Simulation summary

Q: What does r2SCAN+rVV10 give for BiGaO$_3$ (001) [Pcca] covered by MgSiN$_2$ (010) [Pna2$_1$]?
A: The work of separation is 2.32 J m⁻², the minimum interfacial distance is 1.70 Å and the potential step due to the interface dipole is -0.266 eV.

Task: estimate the r2SCAN+rVV10 with HSE06 band edges result for Al$_2$Ge$_2$O$_7$ (11-1) [C2/c] covered by Ar (110) [Fm-3m].
Answer: band offset VBM(Ar) − VBM(Al$_2$Ge$_2$O$_7$) -1.77 eV and band offset CBM(Ar) − CBM(Al$_2$Ge$_2$O$_7$) 2.99 eV